{"compound": "wurtzite AlN", "space_group": "P63mc", "system": "Ga on Al's site next to interstitial H, charge 0, spin 1/2, about Cs symmetry, nucleus: N with 4 Al at 1.88 to 1.90 Å, 2.32 Å from the atom with the most spin", "method": "PBEsol on HSE06 geometries", "remark": "this charge is never the stable one", "a_iso(¹⁴N) [MHz]": 7.30, "¹⁴N anisotropic hyperfine constant b (A∥ = a + 2b) [MHz]": 3.05, "quadrupolar coupling constant C_Q for nitrogen-14 [MHz]": -0.05, "spin-up minus spin-down electron count in the atom's Voronoi cell [electrons]": 0.058}
{"compound": "gallium nitride (GaN)", "system": "O_N–Li_Ga, charge 0, spin 1/2, about Cs symmetry, nucleus: N with 3 Ga at 1.94 Å, with the most spin", "method": "PBEsol on HSE06 geometries", "a_iso(¹⁴N) [MHz]": 16.0, "¹⁴N anisotropic hyperfine constant b (A∥ = a + 2b) [MHz]": 23.6, "quadrupolar coupling constant C_Q for nitrogen-14 [MHz]": 1.98, "spin-up minus spin-down electron count in the atom's Voronoi cell [electrons]": 0.514}